Calculations on the band of the antisymmetric deformation of CH3 bonded to Hf (mixed with the bend of CH bonded to two C and Hf; 2 modes per cell) at the reacting site after the step O-H* + Hf(MeCp)2Me(OMe) → O-Hf(MeCp)Me(OMe)* + MeCpH on low-cristobalite SiO<sub>2</sub>(101) (single-silanol coverage: 4.9 nm⁻²) (A<sub>cell</sub> = 1.6 nm²) with r²SCAN+rVV10 (remark: not checked against measurements; the product may have lower forms) yield a surface-normal component of the infrared intensity per cell of 1.6 km/mol.
With B3LYP-D4/C-PCM, we obtain for the intermediate in the aqueous cleavage of the Si-Si bond of SiH3-SiH3 (a cluster model of silicon) by HF (4 further explicit waters, etchant at 1 mol/L, associative path; at this point: adduct) a length of the Si–Si bond to the leaving group of 2.347 angstrom, a new Si–F bond length of 1.934 angstrom and an angle between the newly formed bond and the leaving-group bond of 91 deg.
Calculations on B on Ga's site at the Ga core of the 90° Shockley partial in GaAs (F-43m) (Burgers vector 1/6⟨112⟩, line along ⟨110⟩, glide plane (111), core structure: glide set, with the double-period reconstruction, one defect per 16.0 Å of line) with r²SCAN yield a nearest-neighbor distance of B in bulk, q = 0 of 2.17 angstrom, a Löwdin partial charge of B in the bulk for the 0 charge state of -0.37 e and a bulk defect relaxation volume (q = 0) of -21.4 Å³.
With DD-r²SCAN + one-dimensional multiphonon theory with HSE06 coupling, we obtain for hydrogen in an interstitial position (H<sub>i</sub>) in 3C-SiC (F-43m) (spin magnetic moments of 1 and 0 μB in charge states 0 and -1, respectively, metastable in charge state 0) (remark: one charge is never the lowest (negative U); from an extrapolated curve; other routes probably dominate; such values missed their lab check badly, and real capture can be far faster) a σ<sub>p</sub>(T = 300 K) for direct multiphonon capture of a hole at a defect of charge -1 of 2.7e-21 cm².
With r²SCAN+rVV10, we obtain for the band of the antisymmetric C-H stretch of CH3 bonded to Pt (4 modes per cell) at the reacting site after the step Pt(MeCp)Me3 → Pt(MeCp)Me2* + Me* on (2×2)-O/Ru(0001), 0.25 ML in hcp hollow sites (A<sub>cell</sub> = 1.0 nm²) (remark: such values missed their lab check in r2SCAN+rVV10; the product may have lower forms) an intensity-weighted mean harmonic frequency of 3092 cm-1, an anharmonic frequency (Morse estimate) of 2961 cm-1 and a harmonic wavenumber with deuterium substituted for hydrogen of 2291 cm-1.
Calculations on an O atom (bonded to 1 In and 2 Ga; 2.79 Å from the defect) at interstitial H (charge -1; as H on metal; nearest metals In at 1.9 Å, In at 1.9 Å, In at 2.8 Å, Ga at 3.0 Å and Ga at 3.1 Å) in non-crystalline In–Ga–Zn oxide with [In]:[Ga]:[Zn] = 2:3:1 with r²SCAN (remark: not checked against measurements; a learned potential made the glass; usually not the lowest form at this charge; includes a lasting rearrangement of the glass; without the cell's charged background, about 0.2 eV higher per unit of positive charge; with the core hole its sign may differ) yield an initial-state oxygen 1s core-electron binding energy minus its mean value in the film without defects of 0.09 eV and an initial-state contribution to the O 1s binding energy shift, referenced to the same atom with no defect present of -0.25 eV.
Calculations on a Ga atom (bonded to 4 O; 2.91 Å from the defect) at interstitial H (charge -1; as H on metal; nearest metals Zn at 1.6 Å, Ga at 1.8 Å, Ga at 2.9 Å, Zn at 3.1 Å and Zn at 3.2 Å) in amorphous Ga-Zn oxide (Ga:Zn = 2:1) with r²SCAN (remark: such values missed their lab check; a learned potential made the glass; usually not the lowest form at this charge) yield a ⁷¹Ga quadrupolar coupling constant C_Q of -20.8 MHz and an asymmetry η<sub>Q</sub> of the quadrupole coupling tensor of 0.88.
With B3LYP-D4/C-PCM, we obtain for the second transition state in the aqueous cleavage of the Si-O bond of Si(OH)F2-OSi(OH)3 (a cluster model of SiO2) by two HF (3 further explicit waters, etchant at 1 mol/L, its parts already together, associative path; at this point: 3 H transfers) a Si–O_LG distance (LG: leaving group) of 1.654 angstrom and an imaginary frequency (absolute value) of 460 cm-1.
Calculations on the recoil ejection of Ge from the surface of bare rutile GeO2(110) (kick along the outward normal to the Ge atom, which has 6 Ge-O bonds to the surface and lies 1.09 Å below the highest atom, 1.07 nm² cell at 0 K) with r²SCAN molecular dynamics (remark: not checked against measurements; may be off, as the trajectory didn't conserve energy well) yield a residual outward E<sub>trans</sub> of escaped GeO<sub>2</sub> (est., E<sub>recoil</sub> = 9.053 eV) of 0.06 eV.
With r²SCAN + one-dimensional multiphonon theory with HSE06 coupling, we obtain for a pair made of a zinc dopant on an indium site and hydrogen in an interstitial position (Zn<sub>In</sub>–H<sub>i</sub>) in bixbyite In<sub>2</sub>O<sub>3</sub> (Ia-3) (In site surrounded by 6 O atoms averaging 2.19 Å away, m<sub>tot</sub>(q = +1) = 1 μB, m<sub>tot</sub>(q = 0) = 0 μB, q = +1 not in its ground-state configuration) (remark: the host also self-traps holes; from an extrapolated curve; such values missed their lab check badly, and real capture can be far faster) a σ<sub>p</sub>(T = 300 K) for direct multiphonon capture of a hole at a defect of charge 0 of 1.1e-16 cm².
With TASK, we obtain for O_i near the a-HfO<sub>2</sub>/a-In<sub>2</sub>O<sub>3</sub> interface (2.9 Å inward from interface 2 in amorphous In<sub>2</sub>O<sub>3</sub>, bonded to 1 Hf + 2 In at q = +1 and to 4 In at q = -2) (remark: one site in one model; a metastable level in HSE06; the glass itself may hold the carrier; the defect moves or rebonds away from this site; its depth differs with its charge; the same calculation in HSE06 missed its lab check) a Fermi level above the amorphous In<sub>2</sub>O<sub>3</sub> VBM at which charge states 0 and -1 have equal formation energy of 1.94 eV.
Calculations on the water-induced splitting of the Si–N linkage of Si(OH)<sub>3</sub>-NHSi(NH<sub>2</sub>)<sub>3</sub> (a molecular model of silicon nitride) in aqueous media (model with 3 extra explicit waters, reacting associatively in pure water) with ωB97M-V/C-PCM//B3LYP-D4 (remark: this method missed its lab check; ωB97M-V's Si-N barriers are far below those from measured etch rates) yield an overall free-energy barrier ΔG‡ (25 °C, largest climb from the reactants or any earlier minimum) of 84.2 kJ mol⁻¹ and a log10 of the Eyring rate constant per bond (s⁻¹) in pure water at 25 °C of -2.0.
Calculations on an O atom (neighbours Ga at 1.80 Å (which has 4 O), Ga at 1.89 Å (3 O), Zn at 1.94 Å (4 O); 3.0 Å from the defect) at an O vacancy (charge 0; the missing O was bonded to 1 In, 1 Ga and 1 Zn; nearest metals Zn at 1.5 Å, Ga at 1.7 Å, In at 2.5 Å, In at 3.1 Å and Ga at 3.4 Å) in non-crystalline In–Ga–Zn oxide with [In]:[Ga]:[Zn] = 3:2:1 with LAK with a full core hole on r²SCAN geometries (remark: such values missed their lab check; a learned potential made the glass) yield an O K-edge absorption onset shift relative to the same atom without the defect of -0.48 eV and an O K-edge XAS centroid shift vs. the same atom in the defect-free structure of 0.08 eV.
With DD-PBE0 on HSE06 geometries, we obtain for Ru on Ti's site in rutile TiO2 (P42/mnm) (charge +3, spin 1/2, about Cs symmetry, nucleus: Ti with 6 O at 1.84 to 2.11 Å, 3.09 Å from the atom with the most spin, mean of 2 alike) (remark: hardly checked against measurements for such a metal) a ⁴⁷Ti isotropic hyperfine coupling constant of -9.99 MHz and an A<sub>dip</sub>(⁴⁷Ti) (A∥ = A<sub>iso</sub> + 2A_dip) of -1.82 MHz.
With RPBE on rescaled r²SCAN geometries, we obtain for a freestanding 0.56-nm-diameter nanowire oriented along the [110] direction of ZrAl<sub>3</sub> (I4/mmm) (D0₂₃-type, 8 atoms per period along the axis, Al<sub>6</sub>Zr<sub>2</sub>) (remark: not checked against measurements; partly reconstructed from the ideal cut) an E − E<sub>bulk</sub> per atom at 0 K of 1.189 eV per atom and an effective surface energy γ<sub>eff</sub> at 0 K (excess energy per nominal area) of 1.51 J/m2.
With rev-vdW-DF2, we obtain for an ordered monolayer of the phosphonic acid C8H19O3P (R-PO(OH)2 → RPO3H* + H*, R = octyl, H* on a surface anion) on bare rutile SnO<sub>2</sub>(110) (grafting density 4.66 molecules/nm², 2 per simulation cell) (remark: this kind of calculation missed its lab check; sensitive to the slab's thickness; not every molecule is bonded to the surface; a proton has passed between the heads, so the equation gives their average form) a molecular layer thickness, taken as the vertical distance from the uncoated surface's top atom to the layer's top atom, H not counted of 11.3 angstrom.
Calculations on Ga on Si's site next to interstitial Cr in diamond cubic Si (Fd-3m) (net spin 4 μB at charge +1 and 5 μB at charge 0) with DD-r²SCAN yield a (0/+1) defect level above the top of the valence band of 0.25 eV and a (0/+1) defect level below the bottom of the conduction band of 0.90 eV.
Calculations on an O-vacancy–2H complex near the interface of an orthorhombic Hf<sub>0.5</sub>Zr<sub>0.5</sub>O<sub>2</sub>(100) layer on amorphous SiO<sub>2</sub> (a-SiO<sub>2</sub> side of interface 1, d = 5.7 Å) with HISS (remark: one site in one model; includes a wider rearrangement of the stack; the passivant doesn't stay bonded at the defect; not checked against measurements) yield a binding energy (positive if bound) relative to 2 free H atoms (Fermi level at the VBM of orthorhombic Hf0.5Zr0.5O2) of 9.01 eV.
With harmonic transition-state theory on RPBE//rev-vdW-DF2, we obtain for the reaction Co(tmeda)Cl2* → Co(tmeda)Cl* + Cl* on Co/Si-terminated CoSi(100) precovered with 2.6 N(CH3)2 per nm² (1.56 nm² cell, tmeda: tetramethylethylenediamine) (remark: an adsorbed state may be short-lived; no saddle was found on the path; may be too fast, as any rise to the separated fragments isn't counted; the reactant is unbound in this method, so this means little) a log10 k<sub>fwd</sub> (s⁻¹) at 200 °C of 13.0, a log10 k<sub>fwd</sub> (s⁻¹) at 300 °C of 13.1 and a log10 k<sub>fwd</sub> (s⁻¹) at 400 °C of 13.1.
With r²SCAN, we obtain for Be on Ta's site in amorphous Ta4N5 (mean over sites) (remark: not checked against measurements; a learned potential made the glass) a substitution energy relative to bulk Be and bulk Ta of 0.40 eV.
With HSE06 at r²SCAN's lattice, we obtain for a pair made of a sulfur dopant on an arsenic site and a zinc dopant on a gallium site (S<sub>As</sub>–Zn<sub>Ga</sub>) in CuAu-I ordered In<sub>0.5</sub>Ga<sub>0.5</sub>As (P-4m2) (In and Ga in alternate (001) planes (the real alloy is mostly random), charge 0, Cs symmetry, atom: the defect's S, with 1 Ga, 1 Zn and 2 In as neighbours) an Einstein frequency along the stiffest axis (all other atoms fixed, 64-site supercell, single k-point) of 250 cm-1.
With r²SCAN-D4/SMD//B3LYP-D4, we obtain for the oxidation of the Si–Ge bond in the SiGe cluster model SiH(GeH<sub>3</sub>)(OH)-GeH<sub>3</sub> by H<sub>2</sub>SO<sub>5</sub> in aqueous solution (3 additional explicit water molecules, 1 M preassociated etchant, stepwise oxidation) (remark: this method missed its lab check) a reactant-complex free energy at 25 °C, referenced to the free reactants of 13.4 kJ mol⁻¹, a G<sub>rel</sub> of the Si–O bond-forming, H-transfer transition state TS1 (25 °C, zero at separated reactants) of 67.4 kJ mol⁻¹, a relative free energy ΔG of the adduct IM1 at 25 °C (separated reactants taken as zero) of 57.3 kJ mol⁻¹, a ΔG(separated reactants → TS2) at 25 °C (H transfer) of 56.3 kJ mol⁻¹, a Gibbs free energy of the second intermediate (adduct) relative to the separated reactants at 25 °C of 43.4 kJ mol⁻¹ and a Gibbs energy of the third transition state relative to the separated reactants (Si-O forms, Ge-O forms, Si-Ge breaks, O-O breaks and H transfer, 25 °C) of 48.7 kJ/mol.
Calculations on an O atom (bonded to 4 In; 3.48 Å from the defect) at interstitial H (charge -1; as a hydroxyl; nearest metals Zn at 2.5 Å, In at 2.7 Å, In at 2.9 Å, In at 2.9 Å and In at 3.1 Å) in amorphous ternary oxide containing indium and zinc in a mole ratio of 5 to 1 with HSE06 on r²SCAN geometries (remark: such values missed their lab check; a learned potential made the glass; it may ionize in a larger cell; metals trap two of the electrons, and in HSE06 such forms are almost never as stable as charge +1; includes a lasting rearrangement of the glass) yield a ¹⁷O quadrupole coupling constant (C_Q) of -2.54 MHz.
Calculations on the reaction Al(dmap)Cl2* → Al(dmap)Cl* + Cl* on Al-terminated NiAl(100) (dmap: 1-dimethylamino-2-propoxide) with r²SCAN+rVV10//rev-vdW-DF2 (remark: this method puts whole depositions too far uphill) yield a reaction energy E<sub>rxn</sub>, non-interacting separate adsorbates of -0.11 eV.